Calculated properties

We ran OFR2 on HfMnIr₂ (Fm3̄m) and found that its net magnetic moment μ is 1.23 Bohr magnetons per atom.